| formula | symmetry | system | functional | theoretical E_g^dir [eV] |
|---|---|---|---|---|
| CsHO (100) surface | Pnma, orthorhombic | 6.6 Å thick layer | GGA-PBEsol | 2.752 |
| PbFCl-type BaFCl (100) surface | - | 8.7 Å thick layer | GGA-PBEsol | 5.210 |
| Cd2Hg2STe3 | Cm, monoclinic | - | HSE06 hybrid DFT | 0.309 |
| Sr2SeBr2 | R-3m, rhombohedral | sheet, 1-layer | HSE06+D3 | 4.886 |